Calculated properties

r²SCAN+rVV10 predicts that Ni₂Sb₃Te (space group #6) has a bulk modulus B of 96 GPa.
r2SCAN predicts that chalcopyrite silver gallium selenide has a density ρ of 5.60 g/cm³, a formation energy with respect to competing phases of -40 meV per atom and a cohesive energy per atom of 3.23 eV atom⁻¹. As measured, AgGaSe2 (I-42d) has a density of 5.84 g/cm³ (chalcopyrite, X-ray) and a cohesive energy of 3.651 eV per atom (mass spectrometry).
r2SCAN predicts that a (101̄0)-oriented surface of Zr₆FeSn₂ (space group #189) has a WF of 3.89 eV.
r2SCAN gives a (221̄)-oriented surface of LaBiO₄ (space group #15) an E_surf of 0.82 J/m².
at 0 K, r²SCAN+rVV10 predicts that BaNdGaO4 (space group P212121) has a largest linear electro-optic coefficient at constant strain of 0.97 pm/V, a n³r^S in the optimum orientation of 8.0 pm/V and a constant-strain n³r normalised by the permittivity along the field for the most favourable direction of 0.47 pm/V.
r2SCAN gives strontium squarate (SrC₄O₄) (space group #140) a bulk modulus B of 64 GPa.
r²SCAN+rVV10 predicts that SrPb₂SnTe₄ (space group #123) has a density ρ of 6.81 g/cm³, a formation energy with respect to competing phases of 18 meV per atom and a cohesive energy per atom of 3.51 eV atom⁻¹.
r²SCAN+U gives SrCo2(AsO4)2 (space group P-1) a G of 36 GPa and an E-modulus of 92 GPa.